DFT results

a-In-Ga-O (cation ratio In:Ga = 2:1), In atom (bonded to 5 O; 3.84 Å from the defect) at an O vacancy (charge 0; the missing O was bonded to 2 In and 2 Ga; nearest metals Ga at 1.6 Å, In at 2.1 Å, Ga at 2.2 Å, In at 2.4 Å and Ga at 3.4 Å) / HSE06 on r2SCAN geometries (remark: such values missed their lab check, which had only other elements; a learned potential made the glass; the structure isn't a minimum in HSE06) / quadrupole coupling C_Q of ¹¹⁵In: 146 MHz